Computed values

Within r²SCAN, rhenium (P6$_3$/mmc) (in tension along [2-1-10], other stresses relaxed) (remark: in r2SCAN the structure is unstable, or nearly so, even before it's strained; the structure may change to another form before the highest stress) is found to have an interatomic distance for the most elongated Re–Re neighbor pair under 8.1% tensile strain of 2.980 Å, an interatomic distance for the most elongated Re–Re neighbor pair under 8.8% tensile strain of 2.998 Å, an interatomic distance for the most elongated Re–Re neighbor pair under 10% tensile strain of 3.032 Å, an interatomic distance for the most elongated Re–Re neighbor pair under 12.5% tensile strain of 3.101 Å, an interatomic distance for the most elongated Re–Re neighbor pair under 14.2% tensile strain of 3.147 Å and an interatomic distance for the most elongated Re–Re neighbor pair under 15% tensile strain of 3.170 Å.